- Mn₂NiAg in P4/mmm: DFT (LDA) magnetization M 1.9 μB/atom
- Hf₃WSi₂ in C2: DFT-PBE theoretical density 12.26 g/cc, average nearest-neighbor distance ⟨dNN⟩ 2.647 Å, unit cell dimension a 8.235 Å, b 6.353 Å, c-axis lattice parameter 8.203 Å, lattice parameter β (conventional cell) 101.9 deg
- HfPtS₄ in P2/m, +1.6% biaxial (001) strain at constant perpendicular cell length: PBE+D3(BJ) average nearest-neighbor distance ⟨dNN⟩ 2.451 Å, shortest S–X distance (X in the first shell) 2.428 Å, maximum first-shell S–neighbour separation r_max 2.552 Å
- V₃Ni₃As₂ in C2: DFT-PBE V/N 13 Å3/atom
- PZT 50/50 in P4mm, -2.4% isotropic strain within the (110) plane: DFT-PBE calculated lowest direct bandgap 2.664 eV
- Sn2Re2SeTe7 in P3m1: rVV10 (remark: doubtful) magnetization M 0.0 μB/atom
- 2H-aluminium phosphide, -3.6% isotropic strain within the (112̄0) plane: LAK harmonic mean of the directional hole effective masses 0.541 mₑ, total energy per atom referenced to zero strain 33.10 meV atom⁻¹, mean in-plane normal stress in the tension-positive convention -7.115 GPa
- GaScAl₂N₄ in R3̄m: DFT-PBEsol V/N 9 Å3/atom